When the initial uptake of tricarbonyl(trimethylenemethane)ruthenium after the inhibitor ethanol (100 Pa; a full layer wherever it stays) on clean TiN(100) versus amorphous SiO$_{2}$ with a surface OH density of 4.1 per nm² (precursor pressure of 10 Pa) is calculated with transition-state theory on rev-vdW-DF2//r2SCAN+rVV10 (no better than guessing on published processes) (remark: this method missed its lab check on sticking probabilities; first steps on ideal surfaces, not a film's selectivity; one patch of a glass that a learned potential made; the limits are for a further step that takes 1 s or no time; the reference surface relaxed to a lower form; the slab has a lower form; this approach missed its lab check on selectivity; uptake on TiN(100) may be too low), the lower limit of log10 of the uptake rate on TiN(100) over that on SiO2 (250 °C) is -20.0, the lower limit of log10 of the uptake rate on TiN(100) over that on SiO2 (350 °C) is -18.6, the upper limit of log10 of the uptake rate on TiN(100) over that on SiO2 (250 °C) is -17.7 and the upper limit of log10 of the uptake rate on TiN(100) over that on SiO2 (350 °C) is -12.4.